{"formula": "lattice diffusion of W in W", "xc": "r²SCAN", "remark": "this method missed its lab check", "W monovacancy formation energy [eV]": 3.56, "energy required to form a W self-interstitial [eV]": 11.02}